Ge4S2SeTe [Cm], at a pressure of 1.5 GPa / GGA-PBEsol / longest center-to-vertex distance in the S coordination polyhedron 2.566 Å / relative change in volume ΔV/V0 -2.927 %
Mg2Cd2ZnTe5 [R3m], shear strain of +3.38% between the [0001] and [1-100] directions / GGA-PBEsol / computed energy band gap 1.02 eV
Sr2SnI6 [C2/m] / HSE06+D3(BJ) (remark: without LO-TO splitting) / top zone-centre optical mode 151 cm-1
Ti3VC2N2 [R-3m] / r²SCAN / mean atomic volume 9.6 Å^3/atom
wurtzite aluminum nitride, shear strain of +1.5% between the [0001] and [1-100] directions / GGA-PBEsol / energy difference ΔE with respect to the unstrained lattice 0.817 meV/atom / tangential stress 1.673 GPa
ZrSnSSe3 [P3m1] / r2SCAN+D3(BJ) (remark: without LO-TO splitting) / top zone-centre optical mode 310 cm-1
2H-tungsten diselenide, shear strain of +1.8% between the [11-20] and [0001] directions / PBEsol on HSE06 bands with spin–orbit coupling (remark: doubtful) / mean mobility of electrons over crystal directions at 300 K 208.9 cm2/V·s [experiment: unstrained WSe2 (P63/mmc): electron mobility 100 cm²/(V s)]
In3As2Sb [I-4m2] / PET-OMAD-S (machine-learned potential) (remark: without LO-TO splitting) / top zone-centre optical mode 202 cm-1
Sr4Bi2O [I4mm] / r²SCAN / minimum optical phonon frequency ω_min at the Γ point (imaginary modes negative) 54.36 cm-1 / lattice thermal conductivity (κxx + κyy + κzz)/3 at 300 K 1.538 W/mK / in-plane (⊥ c) lattice thermal conductivity at 300 K 1.884 W/mK / lattice thermal conductivity κL along c at 300 K 0.848 W/mK / isotopically pure lattice thermal conductivity κ_pure at 300 K, averaged over x, y and z 1.541 W/mK
VWMo2S6Se2 [P1] / r2SCAN+D3(BJ) / density ρ 5.914 g/cm3 / average nearest-neighbor distance ⟨dNN⟩ 2.386 Å / a-axis length 6.365 Å / lattice constant b 6.428 Å / c-axis length 6.428 Å / mean W–neighbor distance (6 nearest neighbors) 2.430 Å
HfSi2Ge3N8 [C2/m] / HSE12s+SOC (remark: doubtful: it includes the strain energy of another functional's geometry) / ΔE_mix vs. R-3m Si3Ge3N8 and R-3m Hf3Ge3N8 120.7 meV/atom
cinnabar (mercury sulfide) [P3_221], uniaxial strain ε = +0.75% along [0001] / r2SCAN+D3(BJ) / a-axis length 4.174 Å / c-axis length 9.628 Å / density ρ 7.979 g/cm3 / average nearest-neighbor distance ⟨dNN⟩ 2.388 Å / smallest first-neighbour distance of mercury 2.388 Å / longest center-to-vertex distance in the Hg coordination polyhedron 2.388 Å [experiment: unstrained HgS (cinnabar, P3121): density 8.19 g/cm³; unstrained HgS (α, cinnabar, P3121): a = 4.149, c = 9.495 Å]